| crystal | space group | theory | result |
|---|---|---|---|
| Cu₃HfO₅ | C2 | r²SCAN | volume 11.0 Å³ per atom |
| Ga₂Ni₂O₅ | P1̄ | r2SCAN+U | volume 10.0 Å³ per atom |
| CsS₂SeTa (130) | Cmc2₁ | r2SCAN+rVV10 | surface energy 0.31 J/m² |
| Fe₂MoO₆ | Pbcn | r²SCAN | largest atomic moment 3.60 μB; magnetisation 0.00 T; lead of parallel spins over the best other order -337 meV per magnetic atom |
| C₂CoPa₂ | I4/mmm | r²SCAN | largest atomic moment 1.11 μB; magnetisation 0.00 T; size of the spin polarisation at Fermi level 0.00 %; lead of parallel spins over the best other order -12 meV per magnetic atom |
| Sr3AlWN5 | P21 | r²SCAN | formation energy -1.21 eV per atom |
| Lu₂OsReRu₈Sn₅Ta₃ | Pmm2 | r²SCAN | formation energy -0.36 eV per atom |
| Cu₂O₅V | P1̄ | r²SCAN | volume 11.9 Å³ per atom |